First-principles data

Within HSE06 ΔSCF on r2SCAN geometries, amorphous indium gallium oxide with an atomic In:Ga ratio of 1:5 (pristine, quenched model 8) (remark: such values missed their lab check; a learned potential made the glass) is found to have a Δ[EB(O 1s) − EB(In 3d)] (mean binding energies, relative to crystalline In2O3) of 0.27 eV and a Δ[EB(O 1s) − EB(Ga 2p)] (mean binding energies, relative to crystalline β-Ga2O3) of -0.17 eV. Within HSE06 ΔSCF on r2SCAN geometries, amorphous indium gallium oxide with an atomic In:Ga ratio of 1:1 (pristine, quenched model 5) (remark: such values missed their lab check; a learned potential made the glass) is found to have a Δ[EB(O 1s) − EB(In 3d)] (mean binding energies, relative to crystalline In2O3) of 0.13 eV and a Δ[EB(O 1s) − EB(Ga 2p)] (mean binding energies, relative to crystalline β-Ga2O3) of -0.45 eV.